At the DFT-r2SCAN level, an O atom (bonded to 2 In and 1 Ga; to 1 In and 2 Ga without the defect; 2.44 Å from the defect) at interstitial H (charge +1; as a hydroxyl; nearest metals Zn at 2.3 Å, Zn at 2.5 Å, In at 2.6 Å, In at 2.8 Å and In at 2.8 Å) in amorphous 3:1:1 indium-gallium-zinc oxide (remark: not checked against measurements; a learned potential made the glass; includes a lasting rearrangement of the glass; without the cell's charged background, about 0.2 eV higher per unit of positive charge; with the core hole its sign may differ) shows an initial-state O 1s binding-energy shift (relative to its element's mean in the defect-free film) of 0.17 eV and an initial-state O 1s binding-energy shift (relative to the same atom without the defect) of 0.71 eV. At the r2SCAN (VASP) level, interstitial H at the (4,1) stacking fault on the (0001) plane of carborundum (space group P63mc) (4H polytype, Zhdanov numbers counted towards the Si face, charge +1) shows a Bader charge of H (on the lowest site near the fault's middle) of -0.1 e and a shortest H-C distance (on the lowest site near the fault's middle) of 1.114 Å. According to HISS, V_Si + 4 H near the Si3N4/Si(001) interface (3.8 Å into the Si from interface 1) (remark: one site in one model; a metastable level in HSE06; the same calculation in HSE06 missed its lab check) has a transition level above valence band of Si (+2/+1) of 0.07 eV. According to LAK on r2SCAN geometries, InGaZnO4 (R3m) with [Ge_In] = 4.9×10²⁰ cm⁻³ (4% of all In sites) (crystal with Ga and Zn in separate layers, periodic array of neutral dopants, at the undoped r2SCAN lattice, no spin-orbit coupling) (remark: not checked against measurements) has a number of free electrons per dopant of 1. At the HISS level, interstitial Si near the interface of HfO2/SiO2 on Si(001) (2.6 Å into the amorphous SiO2 from interface 1, the upper (001) face of Si against SiO2, bonded to 2 O at charge +2, bonded to 1 O + 2 Si at charge -2) (remark: one site in one model; includes a wider rearrangement of the stack; the defect moves or rebonds away from this site; the same calculation in HSE06 missed its lab check) shows an effective correlation energy U (charge 0) of 1.56 eV. According to LAK on r2SCAN geometries, an O atom (bonded to 2 In and 1 Ga at 1.83 to 2.17 Å) in amorphous In-Ga-Zn oxide (In:Ga:Zn = 2:3:1) (defect-free, quenched sample 5) (remark: such values missed their lab check; a learned potential made the glass) has a quadrupole coupling C_Q of ¹⁷O of 4.95 MHz. At the ωB97M-V/C-PCM//B3LYP-D4 level, OH⁻-driven scission of the Hf–O bond of Hf(OH)3–OZr(OH)3, a cluster model of doped or mixed HfO2, in aqueous solution (3 further explicit waters, etchant at 1 mol/L, hydrolysis) (remark: this method missed its lab check; includes the metal's uptake of water; the metal may hold too few waters; forms with a further bridge, which can be much lower, were left out) shows a Gibbs energy of the reactant complex relative to the separated reactants (25 °C) of -194.6 kJ/mol and a Gibbs energy of the transition state relative to the separated reactants (Hf-O breaks, 25 °C) of -122.1 kJ/mol. At the r2SCAN+rVV10 level, P21/c Hf0.5Zr0.5O2 with 6.25% of the cations replaced by Al and 6.25% by Ta (clamped to the polar phase's (001) plane at 0% biaxial strain, in its own lowest orientation, one quasi-random Hf14Zr14Al2Ta2O64 cell) shows a mean Born effective charge of Al of 3.50 e, a mean Born effective charge of Hf of 5.16 e, a mean Born effective charge of Zr of 5.24 e, a mean Born effective charge of Ta of 6.25 e and a mean Born effective charge of O of -2.58 e.